TASK run on arsenic vacancy near the interface of (110)-oriented In₀.₅Ga₀.₅As with Al₂O₃, interface 1, upper (110) surface of In₀.₅Ga₀.₅As adjoining Al₂O₃: site 3.1 Å within In₀.₅Ga₀.₅As, bonded to 2 Ga + 2 In (remark: one site in one model; one charge is only metastable; not converged with the cell's size; the same calculation in HSE06 missed its lab check) finished: trap energy ET − EV for the +3/+1 transition, with respect to the In₀.₅Ga₀.₅As valence band = -0.47 eV, trap energy ET − EV for the +2/+1 transition, with respect to the In₀.₅Ga₀.₅As valence band = -0.85 eV